With DFT-PBEsol, we obtain for UNiP2 in P4/nmm, no. 129 a magnetic moment of 0.27 μB per atom.